Computed values

formula	symmetry	case	theory	remark	result
rhombohedral RbCO3	R-3c, no. 167	-3.6% biaxial strain in the (11-20) plane	r2SCAN+SOC	doubtful: the average over energy may be far from the value at the Fermi level itself, and can even change the other way	average DOS within approximately ±0.2 eV of the Fermi level 1.100 states/eV per atom
orthorhombic RbYLuF7	Amm2, no. 38	-	DFT-r2SCAN	-	calculated electronic band gap 6.81 eV
trigonal ZrHf2S2Se4	P-3m1, no. 164	-	optB88-vdW	doubtful: the gap is so narrow that the bands may be inverted	hole effective mass (harmonic mean over directions) 0.264 m0
trigonal W2VSe4Te2	P3m1, no. 156	-	PBEsol+DMFT	-	calculated electronic band gap 0.00 eV